- Mg2Cd3Sn3O8 (space group P4mm): PBE+D3(BJ) calculated E_gap 0.0 eV